DFT results

With DFT-r2SCAN, we obtain for Li2CuH3 (space group C2/c) a hole mass 28° off the a-axis of 0.28 mₑ, a hole eff. mass (b direction) of 2.2 mₑ and a hole effective mass along a direction 4° from [101] of 2.9 mₑ.
With r2SCAN+U+rVV10, we obtain for rhombohedral Li6TiI8 (space group R-3m, #166) an ab-plane hole mass of 12 mₑ.
Calculations on Bi2(AsO5)(OH) (space group Cm) with DFT-r2SCAN yield a hole effective mass along the a axis of 0.80 mₑ, a hole eff. mass (b direction) of 0.99 mₑ and an out-of-plane hole effective mass (⊥ ab) of 2.8 mₑ.
With DFT-r2SCAN, we obtain for Ba2Ti3Nb4O18 (space group P21/c) a hole mass 10° off the a-axis of 6.8 mₑ, a hole eff. mass (b direction) of 20 mₑ and a hole effective mass at 10° from the normal to the ab plane of 23 mₑ.
With r2SCAN+rVV10, we obtain for C10H12S4 (space group P-1) a mh at 16° to the (100) plane normal of 0.75 mₑ, a hole effective mass at 22° from the normal to the ab plane of 2.0 mₑ and a hole effective mass at 13° from the b axis of 4.8 mₑ.
Calculations on hexagonal Sc2O2Se (space group P6_3/mmc, #194) with DFT-r2SCAN yield an ab-plane hole mass of 0.55 mₑ and a hole effective mass along [001] of 3.5 mₑ.
With DFT-r2SCAN, we obtain for orthorhombic NaMg2TcN4 (space group Pmn2_1, #31) a hole effective mass along the a axis of 4.4 mₑ, a hole effective mass along [001] of 4.8 mₑ and a hole eff. mass (b direction) of 8.0 mₑ.
Calculations on orthorhombic Sr2CdAs2 (space group Cmc2_1, #36) with r2SCAN+rVV10 yield a hole effective mass along the a axis of 0.22 mₑ, a hole eff. mass (b direction) of 0.80 mₑ and a hole effective mass along [001] of 1.4 mₑ.
Calculations on orthorhombic CsCF5 (space group Amm2, #38) with DFT-r2SCAN yield a hole effective mass along [001] of 2.7 mₑ and a hole eff. mass (b direction) of 3.1 mₑ.
Calculations on monoclinic Ag2CdSnSe3S (space group Cm, #8) with r2SCAN+rVV10 yield a hole mass 4° off the a-axis of 0.27 mₑ, a hole effective mass at 4° from the normal to the ab plane of 0.86 mₑ and a hole eff. mass (b direction) of 2.1 mₑ.
With r2SCAN+rVV10, we obtain for monoclinic Rb2AgSbS4 (space group P2_1/c, #14) a mh at 23° to the (100) plane normal of 1.7 mₑ, a hole eff. mass (b direction) of 3.5 mₑ and a hole effective mass along a direction 3° from [10−1] of 6.3 mₑ.
With r2SCAN+U+rVV10, we obtain for monoclinic CsTiBr4 (space group C2/c, #15) a hole effective mass along [001] of 2.0 mₑ.